Al15GeTi16 (space group I4/mmm) was studied in HISS, where its average DOS within approximately ±0.4 eV of the Fermi level equals 0.497 states/eV per atom.

Within DFT (LDA), the (010) surface plane of HfO4Zn2 (space group Pbam) (9.6 Å film) is found to have a conduction band minimum below the vacuum level of 3.52 eV.